Computed values

compound  symmetry  case  theory  remark  formation energy [eV/atom]
orthorhombic SrLaAuSTe$_{2}$  Cmcm, no. 63  -  DFT-PBEsol  -  -1.4
monoclinic NiNb$_{2}$S$_{4}$Se$_{2}$  C2/m, no. 12  freestanding sheet, 1 layer  rVV10  -  -0.8
trigonal Mo$_{2}$CoNi$_{2}$Si$_{4}$  P$\bar{3}$m1, no. 164  -  hybrid DFT (HSE06)  doubtful: it includes the strain energy of another functional's geometry  -0.1
Ti2GaSnGe2  P1  -  DFT (r2SCAN)  -  -0.3